Computed values

At the EAM (force field) level, TaWPd6 (space group Cmmm) shows a frequency of the highest optical mode at Γ in the computed cell of 199.3 1/cm and an excess enthalpy over a mechanical mixture of I4/mmm TaPd3 and I4/mmm WPd3 of -0.411 meV atom⁻¹.
According to GGA-PBEsol, Ta2W2Al (space group No. 139) has an E_f of -0.04 eV per atom.
At the HSEsol level, Au5Ag (space group No. 189) shows a calculated band gap Eg of 0.00 eV.
According to HSE, Pt2CdGa2 (space group No. 164) has an E_f of -0.61 eV per atom.
According to r²SCAN+rVV10, CaGe3S4 (space group No. 6) (+1.2% (010) biaxial strain) (remark: doubtful: this method may have relaxed the cell to another structure than the given one) has a lowest Γ-point phonon frequency excluding acoustic modes (imaginary reported as negative) of 45.98 1/cm.
At the vdW-DF2 level, ordered Cs0.25K0.25Rb0.5MgAs (space group No. 107) shows an orientationally averaged effective hole mass (harmonic average) of 0.672 m_0.
At the GGA-PBEsol level, Nb3CrC4 (space group No. 221) (+2% (001) biaxial strain) shows a calculated band gap Eg of 0.00 eV.
According to HSE, Hf2RhZn (space group No. 225) has a c44 of 30.60 GPa, a Hill-averaged Poisson ratio of 0.394, a polycrystalline longitudinal sound velocity of 4.001 km s⁻¹, a shear sound speed (polycrystalline) of 1.671 km s⁻¹ and a θD from the mean sound velocity of 215.6 K.
According to B1WC, Tl2In3P3S3 (space group No. 6) has a calculated band gap Eg of 1.26 eV.
According to rVV10, Mo4S3SeTe4 (space group P3m1) (+0.8% biaxial strain in the (0001) plane) has a lowest Γ-point phonon frequency excluding acoustic modes (imaginary reported as negative) of 14.93 1/cm.
According to GGA-PBEsol, Ti2HfVGe2 (space group No. 115) has a volume of 16.2 Å3/atom.
According to r²SCAN, GaAl2As3 (space group No. 119) (under 2 GPa pressure) has a volumetric strain of -2.482 %.